| compound | space group | functional | result |
|---|---|---|---|
| InTa7O19 | P-6c2 | r²SCAN | electron effective mass in the ab plane 1.2 m0; electron effective mass along [001] 6.5 m0 |
| orthorhombic Ni2PtRb2Se4 | Fmmm, orthorhombic | r2SCAN+rVV10 | electron effective mass along a 0.99 m0; electron effective mass along [001] 1.1 m0; m_e* along b 2.2 m0 |
| trigonal BaO6PtU | P-31c, trigonal | r²SCAN | electron effective mass in the ab plane 48 m0 |
| monoclinic PaSe6Tl2U2 | C2/m, monoclinic | r2SCAN+rVV10 | m_e* along b 1.2 m0; electron effective mass along a 1.6 m0; electron effective mass perpendicular to the ab plane 12 m0 |
| tetragonal AsInS4 | I-4, tetragonal | r2SCAN+rVV10 | electron effective mass in the ab plane 1.0 m0; electron effective mass along [001] 0.69 m0 |
| monoclinic Li2O4SnZn | Pc, monoclinic | r²SCAN | m_e* (5° from [100]) 0.38 m0; m_e* along b 0.40 m0; effective electron mass at 5° to the ab-plane normal 0.42 m0 |
| triclinic K2Li2O4Si | P-1, triclinic | r²SCAN | electron effective mass at 23° from [011] 0.49 m0; electron effective mass m* along a direction tilted 16° from the reciprocal axis a* 0.52 m0; electron effective mass at 14° from [01−1] 0.54 m0 |
| orthorhombic K2PdTe2 | Immm, orthorhombic | r2SCAN+rVV10 | electron effective mass along a 0.27 m0; m_e* along b 0.31 m0; electron effective mass along [001] 16 m0 |
| LuCrPoO6 | P-31c | r²SCAN | electron effective mass in the ab plane 3.8 m0; electron effective mass along [001] 2.9 m0 |
| monoclinic F4Sr | C2/m, monoclinic | r²SCAN | electron effective mass at 5° from [10−1] 2.7 m0 |
| Na3Cd3ReO8 | R-3m | r²SCAN | electron effective mass in the ab plane 1.6 m0; electron effective mass along [001] 2.6 m0 |
| C12H12AgN3O3S | P-1 | r2SCAN+rVV10 | electron effective mass at 9° from [1−11] 2.9 m0; electron effective mass at 23° from [1−1−1] 12 m0; electron effective mass at 28° from [11−1] 28 m0 |
| NdPS4 | I41/acd | r²SCAN | electron effective mass in the ab plane 2.5 m0; electron effective mass along [001] 1.7 m0 |
| tetragonal Ag2AlAsSe4 | I-4, tetragonal | r2SCAN+rVV10 | electron effective mass in the ab plane 0.48 m0; electron effective mass along [001] 2.8 m0 |
| ZrMo2O8 | P-31c | r2SCAN+rVV10 | electron effective mass in the ab plane 0.72 m0; electron effective mass along [001] 5.9 m0 |
| orthorhombic F5NpTl | Immm, orthorhombic | r²SCAN | electron effective mass along a 2.1 m0 |
| orthorhombic CaO8P2Zr | Pnma, orthorhombic | r²SCAN | m_e* along b 7.1 m0; electron effective mass along [001] 14 m0; electron effective mass along a 19 m0 |
| tetragonal HgI6Tl4 | P4/mnc, tetragonal | r2SCAN+rVV10 | electron effective mass in the ab plane 0.85 m0; electron effective mass along [001] 0.16 m0 |
| TlUOBr4 | C2/m | r2SCAN+rVV10 | electron effective mass m* along a direction tilted 3° from the reciprocal axis a* 16 m0; m_e* along b 18 m0; electron m* at 3° relative to the c axis 28 m0 |
| monoclinic GaO9P3 | Cc, monoclinic | r²SCAN | m_e* (18° from [100]) 0.53 m0; m_e* along b 0.55 m0; effective electron mass at 18° to the ab-plane normal 0.56 m0 |
| monoclinic CsFe2KS4 | C2, monoclinic | r2SCAN+rVV10 | electron m* at 2° relative to the c axis 2.1 m0; electron effective mass m* along a direction tilted 2° from the reciprocal axis a* 9.2 m0; m_e* along b 22 m0 |
| tetragonal Al2CS | P-4m2, tetragonal | r²SCAN | electron effective mass in the ab plane 0.28 m0; electron effective mass along [001] 0.29 m0 |
| rhombohedral Ba4O12Ti3Zr | R-3m, rhombohedral | r²SCAN | electron effective mass in the ab plane 0.94 m0; electron effective mass along [001] 0.78 m0 |
| Mg2GaVN4 | Pmn21 | r²SCAN | electron effective mass along [001] 2.5 m0; electron effective mass along a 3.1 m0; m_e* along b 11 m0 |
| tetragonal ClFNa2 | P4/nmm, tetragonal | r²SCAN | electron effective mass in the ab plane 0.46 m0; electron effective mass along [001] 0.50 m0 |
| CsBa2UO5 | Immm | r2SCAN+U | electron effective mass along [001] 1.1 m0; m_e* along b 1.4 m0; electron effective mass along a 2.2 m0 |
| tetragonal BaF4Mn | I4/mcm, tetragonal | r2SCAN+U | electron effective mass in the ab plane 0.64 m0; electron effective mass along [001] 0.69 m0 |
| orthorhombic F8InMoNa2 | Cmmm, orthorhombic | r2SCAN+U | electron effective mass along [001] 0.67 m0; electron effective mass along a 0.79 m0; m_e* along b 0.90 m0 |
| monoclinic BaGeLi2S3Se | Cm, monoclinic | r²SCAN | electron effective mass along a 0.39 m0; m_e* along b 0.49 m0; electron effective mass perpendicular to the ab plane 0.50 m0 |
| orthorhombic LuMoNa2O8P | Ibca, orthorhombic | r²SCAN | electron effective mass along a 2.6 m0; electron effective mass along [001] 4.0 m0; m_e* along b 42 m0 |
| monoclinic Br4GaTl | P21/c, monoclinic | r2SCAN+rVV10 | electron effective mass at 16° from [101] 1.3 m0; electron effective mass at 15° from [10−1] 1.3 m0; m_e* along b 2.2 m0 |
| Li2Sr4Si4ON8 | P4/mnc | r²SCAN | electron effective mass in the ab plane 0.53 m0; electron effective mass along [001] 1.3 m0 |